At the DD-r2SCAN level, a vacancy of Hf next to interstitial H in monoclinic HfO2 (P21/c) (net spin 0 μB at charge -1 and 1 μB at charge -2, in a metastable form at charge -2) (remark: one charge is never the lowest (negative U); the carrier changes its orbital on the way; one vibration describes it poorly; the host also self-traps holes; such barriers missed their lab check, and real ones can be far lower) shows a classical activation energy for hole capture at charge -2, from the CC diagram of 0.55 eV.